First-principles data

crystal & case & theory & remark & energy relative to 0.75 perovskite SrTiO3 + 0.25 perovskite LaGaO3 [meV per formula unit] \\
\hline
perovskite-type SrTiO$_{3}$ in which lanthanum replaces 2 of the strontium atoms and gallium replaces 2 of the titanium atoms in 8 formula units & disorder modeled by one quasirandom supercell at zero stress & DFT-PBEsol & not checked against measurements & 6.1 \\